When bis(ethylcyclopentadienyl)ruthenium adsorbed on a full inhibitor layer of (dimethylamino)trimethylsilane (bound by SiMe3(NMe2) → SiC5H14N* + ½ H2; 2.0 per nm²) on bare Rh(111) (0.99 nm² cell) is calculated with transition-state theory on optB88-vdW//r²SCAN+rVV10 (remark: not checked against measurements; crowded by its periodic images; its electronic state is in doubt; r2SCAN+rVV10's magnetism here may be an artefact; with estimated vibrations), the Arrhenius activation energy Ea,des for desorption of the intact molecule, T = 250 °C is 1.20 eV, the log10 k_des (k_des in s⁻¹) for desorption of the intact molecule at 150 °C is 3.9, the log10 k_des (k_des in s⁻¹) for desorption of the intact molecule at 250 °C is 6.7 and the log10 k_des (k_des in s⁻¹) for desorption of the intact molecule at 350 °C is 8.5.
When tetrakis(dimethylamido)hafnium adsorbed on a full inhibitor layer of (dimethylamino)trimethylsilane (bound by SiMe3(NMe2) → SiC3H9* + C2H6N*; 1.1 per nm²) on O-precovered Ru(0001) (θ = 0.25 ML, hcp hollows, 2×2 structure) (1.76 nm² cell) is calculated with rev-vdW-DF2//r²SCAN+rVV10 (remark: not checked against measurements), the adsorption energy for molecular (undissociated) adsorption, negative if favorable is -0.85 eV.
When tris(cyclopentadienyl)lanthanum adsorbed on OH-terminated amorphous HfO2 (6.7 OH nm⁻²) (1.19 nm² cell) is calculated with transition-state theory on r²SCAN+rVV10 (remark: not checked against measurements; one patch of a glass that a learned potential made), the Arrhenius activation energy Ea,des for desorption of the intact molecule, T = 250 °C is 1.51 eV, the lg(A/s⁻¹) for desorption of the undissociated molecule, T = 250 °C is 18.6, the log10 k_des (k_des in s⁻¹) for desorption of the intact molecule at 150 °C is 0.6, the log10 k_des (k_des in s⁻¹) for desorption of the intact molecule at 250 °C is 4.0, the log10 k_des (k_des in s⁻¹) for desorption of the intact molecule at 350 °C is 6.4 and the log10 k_des (k_des in s⁻¹) for desorption of the intact molecule at 450 °C is 8.0.
We ran transition-state theory on rev-vdW-DF2//r²SCAN+rVV10 on MoCl5 adsorbed on a full inhibitor layer of octylphosphonic acid (bound by OctPO3H2 → OctPO3H2*; 4.5 per nm²), less one molecule per cell, on OH-terminated amorphous Al2O3 (7.2 OH nm⁻²) (1.11 nm² cell, gas at 10 Pa) (remark: not checked against measurements; one patch of a glass that a learned potential made; the reference layer relaxed to a lower form; the slab has a lower form; with estimated vibrations) and found that its common logarithm of the fraction of sites occupied by the intact molecule at equilibrium at 400 °C, disregarding reactions is -6.7.